Calculated properties

Q: What does ωB97M-V//ωB97X-D3(BJ) give for gaseous ZnMe2(NHMe2) (name: (dimethylamine)dimethylzinc) (remark: not checked against measurements)?
A: The vertical ionization energy is 8.60 eV and the adiabatic ionization energy is 7.59 eV.

Task: estimate the PBE0-D3(BJ)//ωB97X-D3(BJ) result for the gas-phase dissociative ionization e⁻ + MoOCl(OEt) → MoO(OEt)⁺ + Cl + 2 e⁻ (remark: not checked against measurements).
Answer: thermochemical threshold energy at 0 K 11.91 eV

Task: estimate the HSE06 ΔSCF result for an In atom (bonded to 5 O at 2.00 to 2.43 Å; 2.1 Å from the defect's centre; 1.1 Å into the amorphous InGaZnO4 from the interface) at an O vacancy (charge +2; 0.4 Å into the amorphous Al2O3 from the interface) in a stack of amorphous Al2O3 on amorphous InGaZnO4 (remark: atoms' shifts narrowly missed their lab check; one small model of the interface; includes a wider rearrangement of the stack; atoms move off their sites).
Answer: core-level In 3d binding-energy shift (relative to the mean line inside the amorphous InGaZnO4 without the defect) 0.68 eV

Q: What does TASK give for an O vacancy in the near-interface region of crystalline monoclinic HfO$_{2}$(001) on amorphous SiO$_{2}$ (0.2 Å into the monoclinic HfO2 from interface 1, at a site bonded to 2 Hf + 1 Si) (remark: one site in one model; the defect moves or rebonds away from this site; the same calculation in HSE06 missed its lab check)?
A: The transition level above valence band of monoclinic HfO2 (+2/0) is 4.63 eV.

Task: estimate the PBE0-D3(BJ) result for the gas-phase reaction AlMeCl2 + NH3 → AlCl2(NH2) + CH4 (remark: not checked against measurements).
Answer: reaction enthalpy at 298 K -82.5 kJ/mol and reaction entropy at 298 K and 1 bar -17 J/(mol K)

Q: What does PBE0-D3(BJ)//ωB97X-D3(BJ) give for the gas-phase ion-pair formation e⁻ + AlMe2(dmae) → AlMe(dmae)⁺ + CH3⁻ + e⁻ (dmae: 2-dimethylaminoethoxo) (remark: not checked against measurements)?
A: The thermochemical threshold energy at 0 K is 8.56 eV.

Task: estimate the RPBE//rev-vdW-DF2 result for the reaction Ru(acac)2(CO)2(g) + 6 Zn(C2H5)2(g) → Ru(s) + 6 Zn(g) + 15 C2H4(g) + 6 CO(g) + 7 H2(g) (acac: acetylacetonate) (remark: this method missed its lab check, putting depositions too far uphill).
Answer: electronic reaction energy 17.98 eV, reaction free energy with each gas at 1 bar (200 °C) -1.89 eV, reaction free energy with each gas at 1 bar (300 °C) -5.49 eV and reaction free energy with each gas at 1 bar (400 °C) -9.08 eV

Task: estimate the r2SCAN meta-GGA result for interstitial O in amorphous In-Zn oxide (In:Zn = 5:1) (at a site where it rests at charge 0 as a peroxide ion, with O bonded to In at 2.31 Å, In at 2.36 Å, In at 2.42 Å, and O bonded to Zn at 2.06 Å, In at 2.20 Å, In at 2.39 Å) (remark: a learned potential made the glass; not checked against measurements, and a related check on crystals missed; one site in one model).
Answer: transition level above valence band (0/-2) 0.83 eV

Q: What does r2SCAN meta-GGA give for the point defect Sb$_\text{Al}$ in alpha-alumina [R$\bar{3}$c] (net charge -2, off-centre Sb in the optimised geometry)?
A: The distance from Sb to O (the 3 nearest O among the neighbors of Sb and of its starting site) is 2.09 Å, the stretching force constant between Sb and O (the 3 nearest O among the neighbors of Sb and of its starting site) is 10.9 eV/Å², the distance from Sb to O (the 4th to 6th nearest O among the neighbors of Sb and of its starting site) is 2.79 Å and the stretching force constant between Sb and O (the 4th to 6th nearest O among the neighbors of Sb and of its starting site) is 2.4 eV/Å².

Task: estimate the RPBE result for a single Zr vacancy at the mixed Si/Zr-terminated Zr$_{2}$Si(101) surface (CuAl$_{2}$ type) (bulk-truncated surface, most stable termination) (remark: the same calculation in r2SCAN missed its lab check on pure metals' adatoms; its lowest form is Si vacancy plus Zr vacancy plus Si adatom; uses lower magnetic states in which it wasn't relaxed; this ideal face wouldn't be stable in equilibrium; the path runs obliquely to this direction).
Answer: migration barrier (along [-1-11]) 2.08 eV, activation energy of diffusion, formation plus migration (along [-1-11], stoichiometric crystal at 300 °C) 2.58 eV, saddle-point energy relative to the unreconstructed defect (along [-1-11]) 2.07 eV, migration barrier (across [-1-11]) 2.08 eV, activation energy of diffusion, formation plus migration (across [-1-11], stoichiometric crystal at 300 °C) 2.58 eV and saddle-point energy relative to the unreconstructed defect (across [-1-11]) 2.07 eV

Task: estimate the transition-state theory on rev-vdW-DF2//r2SCAN+rVV10 (no better than guessing on published processes) result for the initial uptake of (cyclopentadienyl)trimethoxohafnium after the inhibitor bis(dimethylamino)dimethylsilane (100 Pa; a layer with a one-molecule gap in each cell wherever it stays) on clean Cu(111) vs. amorphous HfO$_{2}$ with 6.7 OH/nm² (at 10 Pa precursor) (remark: this method missed its lab check on sticking probabilities; first steps on ideal surfaces, not a film's selectivity; one patch of a glass that a learned potential made; the limits are for a further step that takes 1 s or no time; this approach missed its lab check on selectivity; uptake on HfO2 may be too high).
Answer: lower limit of log10 of the uptake rate on Cu(111) over that on HfO2 (150 °C) -7.9, lower limit of log10 of the uptake rate on Cu(111) over that on HfO2 (250 °C) -9.3, lower limit of log10 of the uptake rate on Cu(111) over that on HfO2 (350 °C) -9.0, upper limit of log10 of the uptake rate on Cu(111) over that on HfO2 (150 °C) -6.7, upper limit of log10 of the uptake rate on Cu(111) over that on HfO2 (250 °C) -6.2 and upper limit of log10 of the uptake rate on Cu(111) over that on HfO2 (350 °C) -4.7

Q: What does RPBE//rev-vdW-DF2 give for the reaction 4/3 AlH3(N(CH3)3)(g) + MoCl4(g) → Mo(s) + 4/3 AlCl3(g) + 4/3 N(CH3)3(g) + 2 H2(g) (remark: this method missed its lab check, putting depositions too far uphill)?
A: The electronic reaction energy is -3.44 eV, the reaction free energy with each gas at 1 bar (200 °C) is -4.78 eV, the reaction free energy with each gas at 1 bar (300 °C) is -5.04 eV and the reaction free energy with each gas at 1 bar (400 °C) is -5.30 eV.

Q: What does r2SCAN meta-GGA give for O trapped at a vacancy of Mo in Mo3Al [Pm-3n] (O next to 1 Al and 3 Mo)?
A: The Bader charge of O is -1.36 e and the Bader volume of O is 10.8 Å³.

Q: What does r2SCAN meta-GGA give for the Σ99 (771)[1-10] symmetric tilt grain boundary in diamond-cubic Si (remark: not checked against measurements)?
A: The work of cleaving the perfect crystal on the boundary's planes is 3.48 J/m².

Task: estimate the ωB97M-V//ωB97X-D3(BJ) result for the removal of one chlorine atom from an isolated SiCl(OH)$_{2}$ molecule to leave Si(OH)$_{2}$ (remark: not checked against measurements).
Answer: bond dissociation energy at 0 K 2.58 eV

Q: What does r2SCAN meta-GGA give for InAs (F-43m) with Se replacing 1.56% of the As atoms (2.8×10²⁰ cm⁻³) (neutral dopants in a periodic supercell, lattice constants fixed at the undoped r2SCAN+rVV10 values, without SOC) (remark: not checked against measurements)?
A: The shift of the valence band edge on doping (aligned at the host's cores) is -0.030 eV, the spectral weight kept by the valence band edge is 98 %, the share of the valence band edge on Se is 0.6 %, the shift of the conduction band edge on doping (aligned at the host's cores) is -0.040 eV, the spectral weight kept by the conduction band edge is 99 % and the share of the conduction band edge on Se is 0.6 %.

Q: What does transition-state theory on rev-vdW-DF2//r2SCAN+rVV10 give for the reaction Mo(CO)6 → Mo(CO)5* + CO* at a full inhibitor layer of octylphosphonic acid (bound by OctPO3H2 → PC8H18O3* + ½ H2; 5.4 per nm²) on pristine W(110) (1.48 nm² supercell, gas pressure 10 Pa) (remark: not checked against measurements; from a constrained structure, not a true saddle; the final products' energy is unknown; the inhibitors move aside, over an unknown barrier; with estimated vibrations)?
A: The log10 of the net rate per site in s⁻¹, ignoring competing reactions (150 °C) is -107.5, the log10 of the net rate per site in s⁻¹, ignoring competing reactions (250 °C) is -87.5 and the log10 of the net rate per site in s⁻¹, ignoring competing reactions (350 °C) is -73.8.

Task: estimate the ωB97M-V//r2SCAN+rVV10 result for the reaction O-H* + Si(OH)(OtBu)3 → O-Si(OH)(OtBu)2* + tBuOH (Si(OH)(OtBu)3 = tris(tert-butoxy)(hydroxy)silane) on amorphous SiO$_{2}$ with a methylated surface, used as a model of SiOCH, having 2.8 Si-CH$_{3}$ and 1.4 OH per square nanometer (1.45 nm² of surface per supercell) (remark: not checked against measurements; one patch of a glass that a learned potential made; the slab may have a lower form).
Answer: reaction energy (from the separated reactants to the adsorbed products) -1.24 eV, reaction energy (from the separated reactants to the separated products) -0.60 eV, reaction energy (from the separated reactants to the separated products, with the surface annealed) -0.75 eV and desorption energy of the gaseous product 0.64 eV

Q: What does HSE06 hybrid DFT give for a vacancy of B beside a vacancy of N in free-standing monolayer h-BN (remark: the conduction band edge is a weakly bound state; such values missed their lab check)?
A: The transition level below conduction band (+1/0) is 5.91 eV and the transition level below conduction band (0/-1) is 2.62 eV.

Q: What does rev-vdW-DF2 give for SiC on Al/Ir-terminated IrAl(110)?
A: The net Bader charge on the adsorbate is -0.90 e, the work function change on adsorption (one adsorbate per 1.02 nm²) is -0.08 eV and the highest harmonic wavenumber of the adsorbate is 842 cm-1.

Q: What does r2SCAN+rVV10//rev-vdW-DF2 give for surface decomposition of SiClI$_{3}$* to SiClI$_{2}$* + I* on the Si termination of CoSi$_{2}$(111) (remark: the same calculation in rev-vdW-DF2 missed its lab check)?
A: The activation barrier from the adsorbed reactant is 0.40 eV and the energy of the transition state relative to the gas-phase reactant is -0.29 eV.

Q: What does HSE06 on r2SCAN geometries give for Ga interstitial in amorphous SiBCN with an H content of 8% (total charge +3, E$_{F}$ halfway between the band edges, sample mean over cells with the metal at each cell's lowest-energy site) (remark: not checked against measurements; the glass is a bond-switching model; the guest binds to a flaw of the glass in some cells; the glass settled further in some cells)?
A: The solution energy (against a free Ga atom) is -0.55 eV.

Q: What does r2SCAN ΔSCF on r2SCAN+rVV10 geometries give for an O atom (in ClMoO2; bonded to Mo; one of 2 alike) of the adsorbed product of the step O-H* + MoO2Cl2 → O-MoO2Cl* + HCl on Ge(100)-(2×1) with every dimer capped by one OH and one H, the OH groups aligned on one side of the row (surface coverage 0.78 nm⁻²) (remark: not checked against measurements; the product may have lower forms; less sure, as electrons probably drifted into a level that the hole pulls down)?
A: The core-level O 1s binding-energy shift (relative to O bonded to Mo in gaseous MoO2Cl2) is -3.16 eV and the final-state (screening) part of the O 1s shift (relative to O bonded to Mo in gaseous MoO2Cl2) is -1.92 eV.

Q: What does r2SCAN with half a core hole give for an O atom (neighbours Ga at 1.89 Å (which has 4 O), In at 2.22 Å (5 O), In at 2.23 Å (5 O), In at 2.44 Å (6 O); 1.75 Å from the defect) at an O vacancy (charge +2; the missing O was bonded to 2 In and 1 Ga; nearest metals Ga at 2.0 Å, In at 2.0 Å, In at 2.9 Å, In at 3.4 Å and Ga at 3.5 Å) in amorphous 1:2:1 indium-gallium-zinc oxide (spectral broadening 1 eV, measured ZnO peak used as the energy calibration standard) (remark: not checked against measurements; a learned potential made the glass; includes a lasting rearrangement of the glass)?
A: The peak cross-section of the O K-edge absorption (1st of 2 peaks) is 1.44 Mb and the peak cross-section of the O K-edge absorption (2nd of 2 peaks) is 0.80 Mb.

Q: What does TASK on r2SCAN+rVV10 geometries give for 2H-WS2 (P63/mmc) with P on 1.56% of the S sites (5.7×10²⁰ cm⁻³) (bulk layered crystal, periodic array of neutral dopants, at the undoped r2SCAN+rVV10 lattice, no spin-orbit coupling) (remark: the same calculation in HSE06 missed its lab check)?
A: The optical effective mass (undoped host with as many holes in rigid bands) is 0.740 m_e and the unscreened plasma energy (undoped host with as many holes in rigid bands) is 1.04 eV.

Task: estimate the DFT (PBEsol) result for Sc-substituted polar orthorhombic Hf$_{0.5}$Zr$_{0.5}$O$_{2}$ with Sc on 6.25% of cation sites and 1.56% of the O sites vacant to compensate it ((111) film, -2% biaxial strain, Hf$_{15}$Zr$_{15}$Sc$_{2}$O$_{63}$ SQS cell, single domain, axis 1 = long axis, axis 3 ∥ P (fluorite reference)) (remark: not checked against measurements).
Answer: elastic constant C44 82 GPa, elastic constant C55 88 GPa and elastic constant C66 123 GPa

Q: What does HSE06 hybrid DFT give for a nearest-neighbor V$_\text{Ga}$–N$_\text{As}$ pair in cubic gallium arsenide (charge -1, spin 1, about Cs symmetry, nucleus: Ga with 4 As at 2.46 to 2.49 Å, 4.5 Å from the atom with the most spin, mean of 2 alike) (remark: the isotropic part lacks core polarization)?
A: The principal ⁶⁹Ga hyperfine value (smallest in size) is 9.69 MHz, the principal ⁶⁹Ga hyperfine value (middle in size) is 10.7 MHz and the principal ⁶⁹Ga hyperfine value (largest in size) is 25.7 MHz.

Task: estimate the optB88-vdW//rev-vdW-DF2 result for the elementary step SiClI* + * → SiCl* + I* on tetragonal MoSi$_{2}$(112) with Si termination (remark: the same calculation in rev-vdW-DF2 missed its lab check).
Answer: activation barrier from the adsorbed reactant 0.09 eV

Task: estimate the ωB97X-D3(BJ) result for gaseous CoCl2Br⁺ (quartet, rearranged, cation of: bromodichlorocobalt).
Answer: shortest Co-Cl distance 2.058 Å and Co-Br distance 2.614 Å

Task: estimate the r2SCAN+rVV10//rev-vdW-DF2 result for the N$_{2}$H$_{4}$ adsorbate on Ir(111) with an existing adlayer of 1.9 C5H4Me per nm² (slab area 1.61 × 10⁻¹⁴ cm² per cell) (remark: the same calculation in rev-vdW-DF2 missed its lab check on clean surfaces; the clean surface's cell may differ in width).
Answer: change in adsorption energy from the clean surface (positive if weaker) 0.54 eV

Task: estimate the r2SCAN on HSE06 geometries result for a nearest-neighbor O$_\text{i}$–O$_\text{i}$ pair in baddeleyite-type hafnium oxide (charge +1, spin 1/2, about C1 symmetry, nucleus: Hf with 8 O at 2.08 to 2.26 Å, 2.21 Å from the atom with the most spin) (remark: the isotropic part lacks core polarization).
Answer: isotropic ¹⁷⁷Hf hyperfine coupling a -13.5 MHz and axial ¹⁷⁷Hf hyperfine coupling b (A∥ = a + 2b) -0.45 MHz

Task: estimate the r2SCAN+rVV10 result for the etch step Cl2(g) → 2 Cl (each on 3 Ag) (Cl2 breaking its Cl-Cl bond) on pristine Ag(111) surface (periodic surface cell, 1.15 nm² in area) (remark: not checked against measurements; no saddle was found).
Answer: activation barrier (from the start of the path) 0.00 eV